With r²SCAN, we obtain for tetragonal Mn2 Sc1 Si2 (space group I4/mmm) a magnetic moment per atom of 0.89 μB per atom.
Calculations on trigonal C4 Cr1 Si2 W1 (space group P3m1) (same cell size and shape as WMoSi2C4) with vdW-DF-cx yield a magnetic moment per atom of 0.24 μB per atom.
Calculations on tetragonal Co2 Mg1 Ta1 (space group P4/mmm) with LDA yield a magnetic moment per atom of 0.03 μB per atom.
With GGA-PBEsol, we obtain for cubic Al1 Mn1 Te1 (space group F-43m) (same cell size and shape as MnRhTe) a magnetic moment per atom of 1.00 μB per atom.
Calculations on trigonal F6 Fe1 In1 Pb1 (space group P3m1) with r2SCAN+rVV10 yield a magnetic moment per atom of 0.56 μB per atom.
With HSE, we obtain for InNiF6 (space group R-3) (remark: doubtful: the run may have ended in a false, metastable or unconverged electronic or spin state) a magnetic moment per atom of 0.12 μB per atom.
With HSE, we obtain for tetragonal Cu3 Mg1 Ti2 (space group P4/mmm) (same cell size and shape as MgTi2Pd3) a magnetic moment per atom of 0.47 μB per atom.
With r²SCAN, we obtain for tetragonal Co1 Ga1 Ni2 (space group P4/mmm) (same cell size and shape as PtNi2Ga) a magnetic moment per atom of 0.58 μB per atom.